Crystal  Space group  System  Method  Remark  Result
SrPtH₄  No. 71  (001) facet, 10.5 Å film  HSE  -  surface energy per unit area 0.23 J m⁻²
BaHfS3  R-3c  -  PET-MAD-S 1.6 (machine-learned potential)  without LO-TO splitting  highest phonon wavenumber at q = 0 (without LO–TO splitting) 446 1/cm